DFT results

Formula & Symmetry & Case & Method & Remark & Result \\
\hline
Ag2ScSr & P4/mmm & - & TPSS & - & average band velocity magnitude at EF 3.959 10⁵ m/s \\
PdNi2Sn & P4/mmm & - & r2SCAN+rVV10 & - & average band velocity magnitude at EF 1.697 10⁵ m/s \\
InCuSn2 & P4/mmm & with the lattice vectors of Ag2CuIn & DFT-HSE06 & doubtful & average band velocity magnitude at EF 11.03 10⁵ m/s \\
AlNb2Ta & P4/mmm & - & WC & doubtful & average band velocity magnitude at EF 3.237 10⁵ m/s \\
L13 CuPt3 & - & - & DFT-HSE06 & doubtful & average band velocity magnitude at EF 6.438 10⁵ m/s \\
RuMn3 & Pm-3m & - & DFT-r2SCAN & doubtful & average band velocity magnitude at EF 3.422 10⁵ m/s \\
Ti2S & P-3m1 & on the lattice of Zr2S & DFT-r2SCAN & doubtful & average band velocity magnitude at EF 2.001 10⁵ m/s; unscreened plasma energy in the basal plane 1.658 eV \\
ZnCuPtBa & R3m & - & HSEsol & doubtful & average band velocity magnitude at EF 5.681 10⁵ m/s \\